Computed values

PBEsol run on In3Zr(1 0 0) surface (space group I4/mmm), 8.4 Å thick film finished: density of states within about 0.2 eV of the Fermi level = 0.783 states/eV per atom
r2SCAN run on Al2CO(1 1 0) surface (space group I-42d), 7.8 Å thick film finished: surface energy = 2.09 J/m²
r²SCAN+SOC run on Ge4InPd3Sr2 (space group C222), silicon at the germanium position (SiGe) (site 2 of 3), on 1 of 12 sublattice sites (remark: doubtful: it includes the strain energy of another functional's geometry) finished: substitution energy = -0.06 eV
PET-MAD-S 1.6 (machine-learned potential) run on Ag2Cl6Zr (space group R-3) finished: formation energy = -1.46 eV per atom
r2SCAN run on BaZn2Sb2 (space group P4/nmm), (100) surface, 10.1 Å film finished: calculated band gap = 0.00 eV
rVV10 run on Mo2O8Zr (space group P-3m1), arsenic at the molybdenum position (AsMo), 16.7% As-doped finished: net spin moment of the cell = 1 μB, largest spin moment on one atom = 0.436 μB
WC run on BiGa2In6(1 0 0) surface (space group C2/m), 9.6 Å thick film finished: work function = 3.95 eV
HSE06 run on CuGeRh2 (space group Fm-3m), iron at the rhodium position (FeRh), on 1 of 16 sublattice sites (remark: doubtful) finished: density of states within about 0.4 eV of the Fermi level = 0.234 states/eV per atom
BLYP run on Bi2LaO6Sc (space group R3), phosphorus at the oxygen position (PO) (site 2 of 2), on 1 of 24 sublattice sites finished: net spin moment of the cell = 1 μB, largest spin moment on one atom = 0.461 μB
PBEsol run on Fe5Pd7(1 0 0) surface (space group C2/m), 13.2 Å thick film finished: surface energy = 2.36 J/m²
PBEsol+SOC run on fergusonite GdNbO4, iridium at the niobium position (IrNb), on 1 of 4 sublattice sites (remark: doubtful) finished: net spin moment of the cell = 26.66 μB, largest spin moment on one atom = 6.733 μB, largest orbital moment on one atom, in size = 0.151 μB
optB88-vdW run on HfTe6TiZr (space group P3m1), neutral tellurium-site vacancy (VTe) (site 1 of 6), calculated in a cell of 36 atoms finished: density of states within about 0.4 eV of the Fermi level = 0.478 states/eV per atom
HSE06 run on haradaite (O7Si2SrV), nitrogen at the oxygen position (N(O)) (site 4 of 4), on 1 of 28 sublattice sites finished: substitution energy = 4.22 eV
LDA run on InSbGeTe4 (space group R3m) finished: formation energy = -0.16 eV per atom
AM05 run on WC-type NNb, ruthenium at the niobium position (RuNb), on 1 of 18 sublattice sites (remark: doubtful: it includes the strain energy of another functional's geometry) finished: substitution energy = 3.67 eV
TM run on Nb5Ge (space group Cmmm) finished: density of states within about 0.4 eV of the Fermi level = 0.874 states/eV per atom
BEEF-vdW run on Lu5Ge3C (space group P63/mcm), neutral Ge-on-C antisite, 36-atom cell, from the pure elements (remark: doubtful: it includes the strain energy of another functional's geometry) finished: formation energy = 0.40 eV
HSE06 run on MgPt8(1 1 0) surface (space group I4/mmm), 5.9 Å thick film finished: work function = 5.48 eV
EAM (force field) run on CoNi12PdPt2 (space group Fmm2) finished: bulk modulus = 185 GPa
MS2 run on Li2TlAsI6 (space group R-3) (remark: doubtful) finished: mean electron effective mass = 0.55 electron masses
r2SCAN run on orthorhombic CaNbO3(0 0 1) surface, 10.9 Å thick film finished: work function = 2.80 eV
PBEsol run on Cd3Mg2SSe4 (space group R3m) (remark: without LO-TO splitting) finished: highest zone-center phonon frequency = 320 cm⁻¹
HSE06 run on HfZrGe2As2 (space group P4mm), Sb substituting for As (5-fold site), 1 in 8 finished: substitution energy = 0.71 eV
r²SCAN+D3(BJ) run on HfSeTe (space group Pm), sheet, 1 layer finished: cleavage energy = 0.34 J/m²
v2-sregTM run on Hf2N4VZr(11-20) surface (space group R3m), 7.9 Å thick film finished: density of states within about 0.2 eV of the Fermi level = 0.523 states/eV per atom
PBEsol run on LuHCl, sheet finished: calculated widest gap near the Fermi level = 2.254 eV, calculated gap between filled and empty levels = 0.000 eV
r2SCAN run on BaAuO2 (space group P63/mmc), (11-20) surface, 4.2 Å film finished: mean distance to the nearest neighbour = 2.054 Å, distance between the film's outermost nuclei = 2.031 Å, shortest distance between two atoms = 1.901 Å
PBEsol run on Mg5O6Zn(1 1 0) surface (space group P-4m2), 7.9 Å thick film finished: surface energy = 1.03 J/m²
r²SCAN+D3(BJ)-ATM run on HfNbS8Sn2, neutral tin-site vacancy (VSn) (site 2 of 2) in a sheet, calculated in a cell of 36 atoms (remark: doubtful) finished: work function = 6.53 eV
r2SCAN run on CuGaLaPd(11-20) surface (space group R3m), 8.7 Å thick film finished: work function = 3.76 eV
MACE-MPA-0 (machine-learned potential) run on ScHfTi6 (space group Amm2) finished: elastic Debye temperature = 334.3 K
SOGGA run on CaYPd6 (space group P-6m2), neutral H interstitial, 24-atom cell finished: density of states within about 0.4 eV of the Fermi level = 0.731 states/eV per atom